First-principles data

crystal & system & theory & remark & harmonic band position averaged over modes with intensities as weights [cm-1] \\
\hline
α-cristobalite SiO2(101) surface with 4.9 single silanol groups per nm² & band of the antisymmetric C-H stretch of CH3 bonded to O (4 modes per cell) at the reacting site after the step O-Hf(OMe)3* + H2O → O-Hf(OH)(OMe)2* + MeOH (earlier: Hf(OMe)4 monomer binds at O-H and loses OMe as MeOH), 1.6 nm² supercell & rev-vdW-DF2 & such values missed their lab check in r2SCAN+rVV10; the product may have lower forms & 2975 \\